Simulation summary

At the r²SCAN+rVV10 level, Ni2TaTe2Se (space group P21/m, #11) shows a Vzz at the Ta nucleus of -13.2 ×10²¹ V/m², an electric field gradient asymmetry η at the tantalum nucleus of 0.22, a Ta NQCC (absolute value) of 1010 MHz, a position of the highest-frequency peak in the tantalum NQR spectrum of 215 MHz, a Vzz at the Se nucleus of 12.4 ×10²¹ V/m² and an electric field gradient asymmetry η at the selenium nucleus of 0.14. According to r2SCAN, BeEuRbF6 (space group P21/m, #11) has a Vzz at the Rb nucleus of 1.52 ×10²¹ V/m², an electric field gradient asymmetry η at the rubidium nucleus of 0.40, a Rb NQCC (absolute value) of 4.89 MHz, a position of the highest-frequency peak in the rubidium NQR spectrum of 2.51 MHz, a Vzz at the Be nucleus of 0.064 ×10²¹ V/m² and an electric field gradient asymmetry η at the beryllium nucleus of 0.92. At the r2SCAN level, Cd2SeO6H2 (space group C2/c, #15) shows a Vzz at the Se nucleus of -2.07 ×10²¹ V/m² and an electric field gradient asymmetry η at the selenium nucleus of 0.63. At the r2SCAN level, TiZr2O6 (space group P42/mnm, #136) shows a Vzz at the Zr nucleus of 6.63 ×10²¹ V/m², an electric field gradient asymmetry η at the zirconium nucleus of 0.73, a Zr NQCC (absolute value) of 28.2 MHz, a position of the highest-frequency peak in the zirconium NQR spectrum of 7.81 MHz, a Vzz at the Ti nucleus of -2.22 ×10²¹ V/m² and an electric field gradient asymmetry η at the titanium nucleus of 0.10.